DFT results

PBEsol predicts that MgInAlSe₄ (I4̄) ((110) in-plane biaxial strain of +1.5%) (remark: without LO-TO splitting) has a highest zone-center phonon of 358 cm-1.
rigid-ion Morse (force field) gives Zr₃GeO₈ (Pmmm) (remark: without LO-TO splitting) a highest zone-center phonon of 1015 cm-1.
PBEsol gives ZnCd2C3N6 (C2/m) (+2% biaxial strain in the (010) plane) (remark: without LO-TO splitting) a highest zone-center phonon of 2004 cm-1.
Stillinger-Weber (force field) gives ordered HgSe₀.₅Te₀.₅ (R3m) ((112̄0) in-plane biaxial strain of +3%) (remark: without LO-TO splitting) a highest zone-center phonon of 201 cm-1.
rVV10 gives ordered Hf₀.₅Ti₀.₅SSe (C2/m) (remark: without LO-TO splitting) a highest zone-center phonon of 310 cm-1.
GFN1-xTB (tight binding) gives NbWSSe₃ (P3m1) (under 2 GPa pressure) (remark: without LO-TO splitting) a highest zone-center phonon of 407 cm-1.
MACE-MPA-0 (machine-learned potential) gives Sr₂N₂Cl (C2/c) ((001) in-plane biaxial strain of -3%) (remark: without LO-TO splitting) a highest zone-center phonon of 1288 cm-1.
PBEsol predicts that K₃Cd₂Cl₇ (I4/mmm) (in the Rb₃Cd₂Cl₇ lattice) (remark: without LO-TO splitting) has a highest zone-center phonon of 244 cm-1.